DFT results

LDA run on RbAuC2 (P4/mmm), (110) surface, 9.5 Å film (remark: doubtful: it includes the strain energy of another functional's geometry) finished: surface energy = 0.27 J/m2
HSE06 run on ordered Ba₀.₅Sr₀.₅RuO₃ (100) (I4̄2m), 8.3 Å film (remark: doubtful: it includes the strain energy of another functional's geometry) finished: surface energy = 0.98 J/m2
HSE12s run on Mg₃S₂Se (100) (Immm), 3.7 Å film (remark: doubtful: it includes the strain energy of another functional's geometry) finished: surface energy = 0.63 J/m2
PBEsol run on BaPtGa₂ (112̄0) (R3̄m), 4.3 Å film finished: surface energy = 0.83 J/m2
r2SCAN+SOC run on Pd₃Au₄Cu (010) (C2/m), 8.0 Å film (remark: doubtful: it includes the strain energy of another functional's geometry) finished: surface energy = 1.42 J/m2
PBEsol run on PdIn₂ (111) (Fm3̄m), 11.0 Å film finished: surface energy = 0.89 J/m2
PET-OMAD-S (machine-learned potential) run on ScTi₂PtN (100) (I4/mcm), 8.5 Å film finished: surface energy = 1.94 J/m2
PET-OMat-S (machine-learned potential) run on CrMnAl₂ (110) (P4mm), 6.1 Å film finished: surface energy = 1.79 J/m2
PET-OMat-S (machine-learned potential) run on MnFe₄Ni (010) (Amm2), 5.7 Å film finished: surface energy = 2.38 J/m2
PET-MAD-S 1.6 (machine-learned potential) run on Ca3PbH2 (Cmcm), (110) surface, 20.8 Å film finished: surface energy = 0.81 J/m2
SevenNet-0 (machine-learned potential) run on UPb2 (Cmmm), (100) surface, 9.0 Å film finished: surface energy = 0.27 J/m2
r2SCAN run on Y2NiGe (P21/m), (010) surface, 8.2 Å film finished: surface energy = 1.39 J/m2
MS-B86bl run on MoPt3 (Pmmm), (110) surface, 9.0 Å film (remark: doubtful: it includes the strain energy of another functional's geometry) finished: surface energy = 1.96 J/m2
PET-MAD-S 1.6 (machine-learned potential) run on Pd₅Ag₄ (100) (I4/mmm), 8.4 Å film finished: surface energy = 1.53 J/m2
PBEsol run on Sr₂Ag (101) (I4/mcm), 15.8 Å film finished: surface energy = 0.45 J/m2
r2SCAN run on Hf2TaGe6 (C222), (001) surface, 13.8 Å film finished: surface energy = 1.69 J/m2